trigonal Hf3C2N (P-3m1, #164), neutral nitrogen-on-carbon antisite defect (NC), calculated in a cell of 54 atoms; optB88-vdW; density of states within about 0.4 eV of the Fermi energy: 0.169 states/eV per atom
tetragonal Ta4Nb3V (P4/mmm, #123), neutral niobium vacancy (Vac_Nb) (14-fold site), calculated in a cell of 32 atoms; HSE; density of states within about 0.4 eV of the Fermi energy: 1.122 states/eV per atom
Co5PdCu2O2 (I4/mmm); r2SCAN-L; density of states within about 0.4 eV of the Fermi energy: 1.039 states/eV per atom; spin polarisation in the vicinity of the Fermi level: -64.06 %; largest local magnetic moment (spin contribution): 1.319 μ_B
SnPt3S5Te3 (P1); mBEEF; density of states within about 0.4 eV of the Fermi energy: 0.196 states/eV per atom
Sr4PdAu3Zn4 (Pm); HSE; density of states within about 0.4 eV of the Fermi energy: 0.467 states/eV per atom; SrPdZn–SrAuZn mixing energy (Pnma endmembers as reference): 2.405 meV/atom
CaIrZn2 (Cmcm); r²SCAN; density of states within about 0.4 eV of the Fermi energy: 0.414 states/eV per atom
monoclinic Y2IrSi2 (C2/m, #12), silicon-site germanium (GeSi) (next to 1 Ir, 1 Si and 7 Y), 1 out of 12; HSE (remark: doubtful: the average over energy may be far from the value at the Fermi level itself, and can even change the other way); density of states within about 0.4 eV of the Fermi energy: 0.457 states/eV per atom
orthorhombic Sr3Cu2Ge3 (Cmcm, #63); AM05; density of states within about 0.4 eV of the Fermi energy: 0.498 states/eV per atom